Simulation summary

At the r²SCAN+rVV10 level, HF on mono-H-terminated Si(100)-(2×1), both dimer atoms carrying one H each (associative (non-dissociative) adsorption at 0.85 nm⁻²) shows a distortion energy of the surface on adsorption of 0.01 eV, an adsorbate deformation energy of 0.00 eV, an interaction energy (E$_{int}$) of the distorted fragments, adsorbate and surface of -0.24 eV, a nonlocal correlation contribution to the adsorption energy (dispersion) of -0.08 eV, a change in zero-point energy upon adsorption of 0.04 eV and a maximum harmonic frequency of the adsorbate of 3825 cm-1.

According to r²SCAN+rVV10, MoO$_{2}$Cl$_{2}$ adsorbed on the clean m-WO$_{3}$(001) surface (associative (non-dissociative) adsorption at 0.92 nm⁻²) has a distortion energy of the surface on adsorption of 0.48 eV, an adsorbate deformation energy of 0.61 eV, an interaction energy (E$_{int}$) of the distorted fragments, adsorbate and surface of -2.33 eV, a nonlocal correlation contribution to the adsorption energy (dispersion) of -0.45 eV, a change in zero-point energy upon adsorption of 0.03 eV and a maximum harmonic frequency of the adsorbate of 1028 cm-1.

At the r²SCAN+rVV10 level, NbCl$_{5}$/fluorinated α-Al$_{2}$O$_{3}$(0001) (15.3 bridging F nm⁻²) (associative (non-dissociative) adsorption at 0.73 nm⁻²) shows a distortion energy of the surface on adsorption of 0.00 eV, an adsorbate deformation energy of 0.08 eV, an interaction energy (E$_{int}$) of the distorted fragments, adsorbate and surface of -0.47 eV, a nonlocal correlation contribution to the adsorption energy (dispersion) of -0.37 eV, a change in zero-point energy upon adsorption of 0.01 eV and a maximum harmonic frequency of the adsorbate of 452 cm-1.

According to r²SCAN+rVV10, MeCHO adsorbed on amorphous SiO2 with 4.1 Si-CH3 per nm² (associative (non-dissociative) adsorption at 0.69 nm⁻²) (remark: one small patch, and a learned potential made the glass; at best metastable, as a reacted form is lower in r2SCAN+rVV10) has a distortion energy of the surface on adsorption of 0.02 eV, an adsorbate deformation energy of 0.00 eV, an interaction energy (E$_{int}$) of the distorted fragments, adsorbate and surface of -0.50 eV and a nonlocal correlation contribution to the adsorption energy (dispersion) of -0.25 eV.